Calculated properties

Crystal  Case  Theory  Remark  Result
low-density amorphous InGaZnO4 (4.75 g/cm³)  O atom (neighbours Ga at 1.86 Å (which has 4 O), Zn at 2.04 Å (4 O), Zn at 2.12 Å (4 O), In at 2.34 Å (6 O)), non-defective cell, melt-quench realization 8  r2SCAN meta-GGA  not checked against measurements; a learned potential made the glass  initial-state O 1s binding-energy shift (relative to its element's mean in the defect-free film) -0.15 eV
amorphous In-Ga-O with In:Ga = 1:1  O atom (bonded to 1 In and 2 Ga; 3.46 Å from the defect) at an O vacancy (charge +2; the missing O was bonded to 1 In and 2 Ga; nearest metals Ga at 1.7 Å, Ga at 1.8 Å, In at 2.1 Å, Ga at 3.0 Å and Ga at 3.2 Å)  r2SCAN meta-GGA  not checked against measurements; a learned potential made the glass; without the cell's charged background, about 0.2 eV higher per unit of positive charge; with the core hole its sign may differ  initial-state O 1s binding-energy shift (relative to its element's mean in the defect-free film) -0.02 eV; initial-state O 1s binding-energy shift (relative to the same atom without the defect) -0.43 eV
amorphous multicomponent oxide with In, Ga and Zn cations in a mole ratio of 1:1:4  O atom (bonded to 2 In and 1 Ga; 3.20 Å from the defect) at an O vacancy (charge 0; the missing O was bonded to 2 In and 2 Zn; nearest metals In at 1.8 Å, In at 2.2 Å, Zn at 2.4 Å, Zn at 3.0 Å and Zn at 3.4 Å)  r2SCAN meta-GGA  not checked against measurements; a learned potential made the glass; it may ionize in a larger cell; with the core hole its sign may differ  initial-state O 1s binding-energy shift (relative to its element's mean in the defect-free film) -0.09 eV; initial-state O 1s binding-energy shift (relative to the same atom without the defect) 0.18 eV
amorphous In-Ga-Zn oxide (In:Ga:Zn = 1:1:2)  O atom (bonded to 1 In and 3 Zn; 3.44 Å from the defect) at an O vacancy (charge +2; the missing O was bonded to 1 In, 1 Ga and 2 Zn; nearest metals Zn at 2.4 Å, Zn at 2.4 Å, Ga at 2.6 Å, Zn at 3.3 Å and Ga at 3.4 Å)  r2SCAN meta-GGA  not checked against measurements; a learned potential made the glass; includes a lasting rearrangement of the glass; without the cell's charged background, about 0.2 eV higher per unit of positive charge; with the core hole its sign may differ  initial-state O 1s binding-energy shift (relative to its element's mean in the defect-free film) -0.02 eV; initial-state O 1s binding-energy shift (relative to the same atom without the defect) -0.17 eV
amorphous multicomponent oxide with In, Ga and Zn cations in a mole ratio of 3:2:1  O atom (bonded to 2 In and 1 Ga; 3.95 Å from the defect) at interstitial H (charge -1; as H on metal; nearest metals Zn at 1.8 Å, In at 1.9 Å, Ga at 2.9 Å, Zn at 3.1 Å and In at 3.1 Å)  r2SCAN meta-GGA  not checked against measurements; a learned potential made the glass; usually not the lowest form at this charge; without the cell's charged background, about 0.2 eV higher per unit of positive charge; with the core hole its sign may differ  initial-state O 1s binding-energy shift (relative to its element's mean in the defect-free film) -0.14 eV; initial-state O 1s binding-energy shift (relative to the same atom without the defect) -0.07 eV
amorphous-phase In2O3  O atom (bonded to 4 In; 3.74 Å from the defect) at interstitial H (charge +1; as a hydroxyl; nearest metals In at 2.6 Å, In at 2.6 Å, In at 2.8 Å, In at 2.8 Å and In at 3.5 Å)  r2SCAN meta-GGA  not checked against measurements; a learned potential made the glass; without the cell's charged background, about 0.2 eV higher per unit of positive charge; with the core hole its sign may differ  initial-state O 1s binding-energy shift (relative to its element's mean in the defect-free film) 0.20 eV; initial-state O 1s binding-energy shift (relative to the same atom without the defect) 0.06 eV
amorphous Ga-Zn-O with Ga:Zn = 2:1  O atom (bonded to 1 Ga and 2 Zn; 3.08 Å from the defect) at an O vacancy (charge +2; the missing O was bonded to 2 Ga and 1 Zn; nearest metals Zn at 2.6 Å, Ga at 2.9 Å, Ga at 3.0 Å, Ga at 3.1 Å and Ga at 3.2 Å)  r2SCAN meta-GGA  not checked against measurements; a learned potential made the glass; without the cell's charged background, about 0.2 eV higher per unit of positive charge; with the core hole its sign may differ  initial-state O 1s binding-energy shift (relative to its element's mean in the defect-free film) -0.25 eV; initial-state O 1s binding-energy shift (relative to the same atom without the defect) 0.20 eV
amorphous multicomponent oxide with In, Ga and Zn cations in a mole ratio of 1:2:1  O atom (bonded to 1 In and 3 Zn; 3.04 Å from the defect) at an O vacancy holding one H (charge -1; as H on metal; the missing O was bonded to 1 In, 2 Ga and 1 Zn; nearest metals Ga at 1.6 Å, In at 1.8 Å, Ga at 2.1 Å, Zn at 2.6 Å and Zn at 3.6 Å)  r2SCAN meta-GGA  not checked against measurements; a learned potential made the glass; metals trap two of the electrons, and in HSE06 such forms are almost never as stable as charge +1; without the cell's charged background, about 0.2 eV higher per unit of positive charge; with the core hole its sign may differ  initial-state O 1s binding-energy shift (relative to its element's mean in the defect-free film) -0.40 eV; initial-state O 1s binding-energy shift (relative to the same atom without the defect) -0.28 eV
amorphous-phase Ga2O3  O atom (bonded to 3 Ga; 3.70 Å from the defect) at an O vacancy holding two H (charge +2; as one H on metal and a hydroxyl; the missing O was bonded to 3 Ga; nearest metals Ga at 1.8 Å, Ga at 1.9 Å, Ga at 2.4 Å, Ga at 3.1 Å and Ga at 3.5 Å)  r2SCAN meta-GGA  not checked against measurements; a learned potential made the glass; without the cell's charged background, about 0.2 eV higher per unit of positive charge; with the core hole its sign may differ  initial-state O 1s binding-energy shift (relative to its element's mean in the defect-free film) -0.26 eV; initial-state O 1s binding-energy shift (relative to the same atom without the defect) -0.04 eV
amorphous multicomponent oxide with In, Ga and Zn cations in a mole ratio of 1:3:2  O atom (bonded to 1 In and 2 Ga; 3.22 Å from the defect) at interstitial H (charge -1; as a hydroxyl; nearest metals Zn at 2.4 Å, Zn at 2.5 Å, Zn at 2.8 Å, In at 2.9 Å and Ga at 2.9 Å)  r2SCAN meta-GGA  not checked against measurements; a learned potential made the glass; metals trap two of the electrons, and in HSE06 such forms are almost never as stable as charge +1; without the cell's charged background, about 0.2 eV higher per unit of positive charge; with the core hole its sign may differ  initial-state O 1s binding-energy shift (relative to its element's mean in the defect-free film) -0.19 eV; initial-state O 1s binding-energy shift (relative to the same atom without the defect) -0.40 eV
amorphous multicomponent oxide with In, Ga and Zn cations in a mole ratio of 1:3:6  O atom (bonded to 4 Zn; 2.88 Å from the defect) at an O vacancy holding two H (charge 0; as two H on metals; the missing O was bonded to 1 In, 1 Ga and 2 Zn; nearest metals Ga at 1.8 Å, Zn at 1.8 Å, Zn at 2.5 Å, In at 2.9 Å and Zn at 3.5 Å)  r2SCAN meta-GGA  not checked against measurements; a learned potential made the glass; includes a lasting rearrangement of the glass; with the core hole its sign may differ  initial-state O 1s binding-energy shift (relative to its element's mean in the defect-free film) 0.48 eV; initial-state O 1s binding-energy shift (relative to the same atom without the defect) 0.31 eV
amorphous multicomponent oxide with In, Ga and Zn cations in a mole ratio of 3:1:2  O atom (bonded to 3 In; to 2 In and 1 Zn without the defect; 2.41 Å from the defect) at an O vacancy (charge +2; the missing O was bonded to 4 In; nearest metals In at 2.0 Å, In at 2.3 Å, In at 2.4 Å, In at 2.4 Å and Ga at 3.3 Å)  r2SCAN meta-GGA  not checked against measurements; a learned potential made the glass; includes a lasting rearrangement of the glass; without the cell's charged background, about 0.2 eV higher per unit of positive charge; with the core hole its sign may differ  initial-state O 1s binding-energy shift (relative to its element's mean in the defect-free film) 0.34 eV; initial-state O 1s binding-energy shift (relative to the same atom without the defect) 0.23 eV
amorphous multicomponent oxide with In, Ga and Zn cations in a mole ratio of 10:1:1  O atom (bonded to 3 In and 1 Zn; 2.81 Å from the defect) at interstitial H (charge -1; as H on metal; nearest metals In at 1.8 Å, In at 2.1 Å, In at 2.9 Å, In at 2.9 Å and In at 3.2 Å)  r2SCAN meta-GGA  not checked against measurements; a learned potential made the glass; usually not the lowest form at this charge; without the cell's charged background, about 0.2 eV higher per unit of positive charge; with the core hole its sign may differ  initial-state O 1s binding-energy shift (relative to its element's mean in the defect-free film) -0.20 eV; initial-state O 1s binding-energy shift (relative to the same atom without the defect) 0.03 eV
amorphous multicomponent oxide with In, Ga and Zn cations in a mole ratio of 4:2:3  O atom (bonded to 2 In and 1 Zn; 3.13 Å from the defect) at an O vacancy (charge 0; the missing O was bonded to 1 In, 1 Ga and 1 Zn; nearest metals Ga at 1.5 Å, In at 1.7 Å, Zn at 2.3 Å, In at 3.2 Å and Zn at 3.4 Å)  r2SCAN meta-GGA  not checked against measurements; a learned potential made the glass; with the core hole its sign may differ  initial-state O 1s binding-energy shift (relative to its element's mean in the defect-free film) -0.31 eV; initial-state O 1s binding-energy shift (relative to the same atom without the defect) 0.04 eV
amorphous multicomponent oxide with In, Ga and Zn cations in a mole ratio of 2:1:2  O atom (bonded to 2 In and 2 Zn; 3.19 Å from the defect) at an O vacancy holding one H (charge +1; as H on metal; the missing O was bonded to 2 In and 2 Zn; nearest metals In at 2.1 Å, In at 2.3 Å, Zn at 2.5 Å, Zn at 3.1 Å and In at 3.7 Å)  r2SCAN meta-GGA  not checked against measurements; a learned potential made the glass; without the cell's charged background, about 0.2 eV higher per unit of positive charge; with the core hole its sign may differ  initial-state O 1s binding-energy shift (relative to its element's mean in the defect-free film) 0.34 eV; initial-state O 1s binding-energy shift (relative to the same atom without the defect) 0.28 eV
amorphous In-Ga-Zn oxide (In:Ga:Zn = 3:1:1)  O atom (bonded to 3 In; to 3 In and 1 Ga without the defect; 1.75 Å from the defect) at interstitial H (charge -1; as a hydroxyl; nearest metals Ga at 2.5 Å, In at 2.7 Å, In at 3.0 Å, In at 3.0 Å and In at 3.3 Å)  r2SCAN meta-GGA  not checked against measurements; a learned potential made the glass; it may ionize in a larger cell; metals trap two of the electrons, and in HSE06 such forms are almost never as stable as charge +1; includes a lasting rearrangement of the glass; without the cell's charged background, about 0.2 eV higher per unit of positive charge; with the core hole its sign may differ  initial-state O 1s binding-energy shift (relative to its element's mean in the defect-free film) -0.15 eV; initial-state O 1s binding-energy shift (relative to the same atom without the defect) -0.93 eV
amorphous multicomponent oxide with In, Ga and Zn cations in a mole ratio of 5:1:3  O atom (bonded to 2 In and 1 Ga; 3.88 Å from the defect) at interstitial H (charge +1; as a hydroxyl; nearest metals In at 2.5 Å, In at 2.5 Å, In at 3.0 Å, In at 3.0 Å and In at 3.0 Å)  r2SCAN meta-GGA  not checked against measurements; a learned potential made the glass; without the cell's charged background, about 0.2 eV higher per unit of positive charge; with the core hole its sign may differ  initial-state O 1s binding-energy shift (relative to its element's mean in the defect-free film) -0.52 eV; initial-state O 1s binding-energy shift (relative to the same atom without the defect) 0.05 eV
amorphous In-Zn-O with In:Zn = 2:1  O atom (neighbours In at 2.17 Å (which has 6 O), In at 2.20 Å (3 O), In at 2.23 Å (6 O), In at 2.34 Å (6 O); 3.5 Å from the defect) at an O vacancy (charge 0; the missing O was bonded to 3 In; nearest metals In at 1.7 Å, In at 1.8 Å, In at 2.8 Å, In at 3.3 Å and In at 3.7 Å)  r2SCAN meta-GGA  not checked against measurements; a learned potential made the glass; with the core hole its sign may differ  initial-state O 1s binding-energy shift (relative to its element's mean in the defect-free film) -0.14 eV; initial-state O 1s binding-energy shift (relative to the same atom without the defect) -0.27 eV
amorphous Ga-Zn oxide (Ga:Zn = 1:5)  O atom (bonded to 4 Zn; 3.60 Å from the defect) at interstitial H (charge -1; as H on metal; nearest metals Zn at 1.6 Å, Zn at 1.7 Å, Zn at 3.2 Å, Zn at 3.2 Å and Zn at 3.2 Å)  r2SCAN meta-GGA  not checked against measurements; a learned potential made the glass; usually not the lowest form at this charge; without the cell's charged background, about 0.2 eV higher per unit of positive charge; with the core hole its sign may differ  initial-state O 1s binding-energy shift (relative to its element's mean in the defect-free film) 0.47 eV; initial-state O 1s binding-energy shift (relative to the same atom without the defect) 0.06 eV
amorphous In-Ga-Zn oxide (In:Ga:Zn = 2:2:1)  O atom (bonded to 3 In; to 4 In without the defect; 3.34 Å from the defect) at interstitial H (charge -1; as a hydroxyl; nearest metals In at 2.5 Å, In at 2.7 Å, Ga at 2.8 Å, In at 2.8 Å and In at 2.9 Å)  r2SCAN meta-GGA  not checked against measurements; a learned potential made the glass; metals trap two of the electrons, and in HSE06 such forms are almost never as stable as charge +1; without the cell's charged background, about 0.2 eV higher per unit of positive charge; with the core hole its sign may differ  initial-state O 1s binding-energy shift (relative to its element's mean in the defect-free film) -0.65 eV; initial-state O 1s binding-energy shift (relative to the same atom without the defect) -0.85 eV
amorphous In-Zn-O with In:Zn = 1:3  O atom (bonded to 1 In and 3 Zn; 2.92 Å from the defect) at interstitial H (charge -1; as H on metal; nearest metals Zn at 1.7 Å, Zn at 1.7 Å, Zn at 2.9 Å, In at 2.9 Å and Zn at 3.1 Å)  r2SCAN meta-GGA  not checked against measurements; a learned potential made the glass; usually not the lowest form at this charge; without the cell's charged background, about 0.2 eV higher per unit of positive charge; with the core hole its sign may differ  initial-state O 1s binding-energy shift (relative to its element's mean in the defect-free film) -0.08 eV; initial-state O 1s binding-energy shift (relative to the same atom without the defect) 0.06 eV
amorphous multicomponent oxide with In, Ga and Zn cations in a mole ratio of 1:4:1  O atom (bonded to 2 In and 2 Ga; 3.55 Å from the defect) at an O vacancy holding two H (charge +2; as one H on metal and a hydroxyl; the missing O was bonded to 3 Ga; nearest metals Ga at 1.8 Å, Ga at 2.4 Å, Ga at 2.8 Å, Ga at 2.9 Å and Ga at 3.1 Å)  r2SCAN meta-GGA  not checked against measurements; a learned potential made the glass; without the cell's charged background, about 0.2 eV higher per unit of positive charge; with the core hole its sign may differ  initial-state O 1s binding-energy shift (relative to its element's mean in the defect-free film) 0.12 eV; initial-state O 1s binding-energy shift (relative to the same atom without the defect) 0.25 eV
amorphous In-Ga-O with In:Ga = 1:2  O atom (bonded to 1 In and 2 Ga; 3.22 Å from the defect) (the higher in shift of 2 such) at an O vacancy holding one H (charge +1; as H on metal; the missing O was bonded to 1 In and 2 Ga; nearest metals Ga at 1.9 Å, Ga at 2.0 Å, In at 2.3 Å, In at 3.3 Å and Ga at 3.5 Å)  r2SCAN meta-GGA  not checked against measurements; a learned potential made the glass; without the cell's charged background, about 0.2 eV higher per unit of positive charge; with the core hole its sign may differ  initial-state O 1s binding-energy shift (relative to its element's mean in the defect-free film) -0.20 eV; initial-state O 1s binding-energy shift (relative to the same atom without the defect) -0.01 eV
amorphous multicomponent oxide with In, Ga and Zn cations in a mole ratio of 2:1:1  O atom (bonded to 3 Ga; to 2 Ga and 1 Zn without the defect; 2.82 Å from the defect) at interstitial H (charge +1; as a hydroxyl; nearest metals Ga at 2.3 Å, In at 2.4 Å, Ga at 2.5 Å, Ga at 2.8 Å and In at 3.0 Å)  r2SCAN meta-GGA  not checked against measurements; a learned potential made the glass; without the cell's charged background, about 0.2 eV higher per unit of positive charge; with the core hole its sign may differ  initial-state O 1s binding-energy shift (relative to its element's mean in the defect-free film) 0.52 eV; initial-state O 1s binding-energy shift (relative to the same atom without the defect) -0.06 eV